formula; space group; case; theory; remark; surface formation energy with respect to the bulk and H2 molecules [J/m^2]
GeSi3; P3m1; (11-20) surface, 3.9 Å film, hydrogen-capped; DFT (PBE); doubtful: it includes the strain energy of another functional's geometry; 0.174
SiSn; Ama2; (100) surface, 4.2 Å film, hydrogen-capped; DFT (PBEsol); doubtful: the reference from which the result counts may be unsound; 0.205
2H-carborundum; P63mc; (10-10) surface, H-capped slab of thickness 5.4 Å; optB88-vdW; doubtful: it includes the strain energy of another functional's geometry; 0.080
Si3GeSn2; Imm2; (100) surface, 4.2 Å film, hydrogen-capped; DFT (PBE); -; 0.235
4H-germanium; -; (0001) surface, H-capped slab of thickness 13.4 Å; MS2; doubtful: it includes the strain energy of another functional's geometry; 0.223
SiGe; P3m1; (11-20) surface, 6.0 Å film, hydrogen-capped; DFT-LDA; -; 0.178
GeSi5; P3m1; (11-20) surface, 7.8 Å film, hydrogen-capped; PW91; doubtful: it includes the strain energy of another functional's geometry; 0.105
alpha-elemental tin; -; (001) surface, H-capped slab of thickness 6.6 Å; DFT (PBE); -; 0.635
SnSi2Ge3; I-4m2; (100) surface, 8.1 Å film, hydrogen-capped; DFT-LDA; doubtful: it includes the strain energy of another functional's geometry; 0.108
trigonal Si3Ge2Sn; P3m1; (11-20) surface, H-capped slab of thickness 6.0 Å; DFT-LDA; doubtful: it includes the strain energy of another functional's geometry; 0.047
diamond cubic elemental silicon; Fd-3m; (001) surface, H-capped slab of thickness 10.9 Å; vdW-DF-cx; doubtful: it includes the strain energy of another functional's geometry; 0.599
cubic C (carbon); Fd-3m; (110) surface, H-capped slab of thickness 5.0 Å; r2SCAN meta-GGA; -; -0.795
trigonal SnGe2; P3m1; (11-20) surface, H-capped slab of thickness 8.5 Å; PET-OMat-S (machine-learned potential); -; 0.280
tetragonal SnSi5; I-4m2; (100) surface, H-capped slab of thickness 7.9 Å; DFT (PBE); doubtful: it includes the strain energy of another functional's geometry; 0.145
orthorhombic ordered Sn0.25Si0.75; Pmn21; (100) surface, H-capped slab of thickness 4.0 Å; PET-OMAD-S (machine-learned potential); -; 0.190
trigonal ordered Sn0.5Ge0.5; P-3m1; (10-10) surface, H-capped slab of thickness 11.1 Å; DFT (PBE); -; 0.240
monoclinic ordered Ge0.875Si0.125; C2/m; (110) surface, H-capped slab of thickness 13.0 Å; r2SCAN meta-GGA; doubtful: it includes the strain energy of another functional's geometry; 0.294
trigonal Ge5Sn; P3m1; (11-20) surface, H-capped slab of thickness 4.1 Å; DFT (PBEsol); -; 0.342
monoclinic Sn2SiGe3; Cm; (010) surface, H-capped slab of thickness 8.4 Å; PBEsol+D3(BJ); doubtful: it includes the strain energy of another functional's geometry; 0.552
GeSi2; C2/c; (001) surface, 12.9 Å film, hydrogen-capped; DFT (PBE); -; 0.156